Simulation summary

At the hybrid DFT (HSE06) level, a complex of a Hf substitutional on Ge and a Si substitutional on Ge (HfGe–SiGe) in alpha-quartz GeO$_2$ in P3$_1$21 (charge +1, spin 1/2, about C1 symmetry, nucleus: Ge with 4 O at 1.73 to 1.74 Å, 4.4 Å from the atom with the most spin) (remark: HSE06, which gave the structure, may spread the hole too far; the isotropic part lacks core polarization) shows a smallest-magnitude principal value of the ⁷³Ge hyperfine tensor of 1.28 MHz, a ⁷³Ge principal hyperfine coupling constant of intermediate magnitude of 1.35 MHz and a ⁷³Ge principal hyperfine coupling constant (largest in magnitude) of 1.41 MHz.
According to hybrid DFT (HSE06), Bi on Ge's site next to S on Ge's site in diamond-cubic Ge in Fd-3m (at the measured lattice, charge 0, spin 1/2, about Cs symmetry, nucleus: Ge with 4 Ge at 2.45 Å, 4.0 Å from the atom with the most spin, mean of 2 alike) (remark: this charge is never the stable one; sensitive to the k-mesh; the isotropic part lacks core polarization) has a smallest-magnitude principal value of the ⁷³Ge hyperfine tensor of -23.0 MHz, a ⁷³Ge principal hyperfine coupling constant of intermediate magnitude of -23.8 MHz and a ⁷³Ge principal hyperfine coupling constant (largest in magnitude) of -28.8 MHz.
According to hybrid DFT (HSE06), a complex of a F substitutional on C and a Ge substitutional on Si (FC–GeSi) in 4H-SiC (4H polytype, charge 0, spin 1/2, on the hexagonal site of Si and the quasi-cubic site of C, about C1 symmetry, nucleus: Ge with 3 C at 1.95 to 2.06 Å, part of the defect, 3.53 Å from the atom with the most spin) (remark: rough, as it's sensitive to the k-mesh; the isotropic part lacks core polarization) has a smallest-magnitude principal value of the ⁷³Ge hyperfine tensor of -2.56 MHz, a ⁷³Ge principal hyperfine coupling constant of intermediate magnitude of -2.65 MHz and a ⁷³Ge principal hyperfine coupling constant (largest in magnitude) of -3.57 MHz.
At the hybrid DFT (HSE06) level, a complex of a P substitutional on Ge and an interstitial O atom (P$_{\mathrm{Ge}}$–O$_{\mathrm{i}}$) in zinc-blende SiGe in F-43m (an ordered alloy, charge 0, spin 1/2, about Cs symmetry, nucleus: Ge with 4 Si at 2.40 to 2.41 Å, 7.86 Å from the atom with the most spin, mean of 4 alike) (remark: this charge is never the stable one; probably depends on the cell's size; sensitive to the k-mesh; rough, as it's sensitive to the k-mesh; the isotropic part lacks core polarization) shows a smallest-magnitude principal value of the ⁷³Ge hyperfine tensor of -12.0 MHz, a ⁷³Ge principal hyperfine coupling constant of intermediate magnitude of -12.3 MHz and a ⁷³Ge principal hyperfine coupling constant (largest in magnitude) of -12.8 MHz.